Calculated properties

DFT-LDA run on Ca1 Si4 Sr1 in I-4m2, No. 119, (100)-oriented surface, 10.8 Å film (remark: doubtful: it includes the strain energy of another functional's geometry) finished: E_surf = 0.99 J/m^2